Computed values

## Li2MgPb [Fm-3m, no. 225], at the lattice parameters of Li2CdPb
r2SCAN results
electronic DOS in a window of about ±0.2 eV centered on the Fermi energy: 0.227 states/eV per atom
mean magnitude of the group velocity on the Fermi surface: 8.745 10⁵ m/s

## Au2CdSnTe4 [I-42m, no. 121], under an applied pressure of 1 GPa
PBEsol results
electronic DOS in a window of about ±0.2 eV centered on the Fermi energy: 0.130 states/eV per atom

## HfV3Si4 [Pmm2, no. 25]
r2SCAN results
electronic DOS in a window of about ±0.2 eV centered on the Fermi energy: 0.546 states/eV per atom

## bcc iron [Im-3m, no. 229]
SCAN results
electronic DOS in a window of about ±0.2 eV centered on the Fermi energy: 0.915 states/eV per atom
mean magnitude of the group velocity on the Fermi surface: 3.933 10⁵ m/s
near-EF spin polarization: -45.70 %
largest local spin magnetic moment μ_spin: 2.615 Bohr magnetons
experiment: ordered moment = 2.22 μB (bcc, for Fe, polarised neutron diffraction)

## WNb2CN2 [Immm, no. 71]
LDA results
electronic DOS in a window of about ±0.2 eV centered on the Fermi energy: 0.472 states/eV per atom

## copper, uniaxial [111] strain of +2.4%, laterally clamped
PBEsol results
electronic DOS in a window of about ±0.2 eV centered on the Fermi energy: 0.301 states/eV per atom
mean magnitude of the group velocity on the Fermi surface: 10.81 10⁵ m/s
E(ε) − E(0): 3.200 meV atom⁻¹

## La3Sc3Hg2C2 [P-4m2], on the lattice of La3Sc3Tl2C2
PBEsol results
electronic DOS in a window of about ±0.2 eV centered on the Fermi energy: 0.793 states/eV per atom

## CaTl2Si2 [P4mm], +1% biaxial strain in the (110) plane, other dimensions held
PBEsol results
remark: doubtful
electronic DOS in a window of about ±0.2 eV centered on the Fermi energy: 0.245 states/eV per atom

## ZnTi2P2Cl2 [Cm, no. 8]
PBE results
electronic DOS in a window of about ±0.2 eV centered on the Fermi energy: 0.655 states/eV per atom

## Mn4SiGe3 [R3, no. 146], +3% biaxial (11-20) strain at constant perpendicular cell length
PBE results
electronic DOS in a window of about ±0.2 eV centered on the Fermi energy: 0.462 states/eV per atom
near-EF spin polarization: -31.38 %
largest local spin magnetic moment μ_spin: 2.188 Bohr magnetons
E(ε) − E(0): 22.14 meV atom⁻¹
average of the two in-plane principal stresses (tension taken as positive): 8.726 GPa

## CdSiAsCl [P3m1, no. 156], at the lattice parameters of CdSiSbCl
LDA results
electronic DOS in a window of about ±0.2 eV centered on the Fermi energy: 0.390 states/eV per atom

## HgBa2CuO4 [P4/mmm, no. 123], -3% equibiaxial strain in (001)
PBEsol results
electronic DOS in a window of about ±0.2 eV centered on the Fermi energy: 0.123 states/eV per atom
E(ε) − E(0): 19.87 meV atom⁻¹
average of the two in-plane principal stresses (tension taken as positive): -6.038 GPa